{"compound": "hexagonal GaN(101̄0) with a CuSe₂(001) overlayer, coincidence cell 2", "method": "r2SCAN+rVV10", "shortest distance across [Å]": 1.95, "interface dipole [eV]": 0.577}
{"compound": "AlN(101̄0) with a Pt₂Ge(101̄1) overlayer", "method": "r2SCAN+rVV10", "shortest distance across [Å]": 1.91, "interface dipole [eV]": 0.844}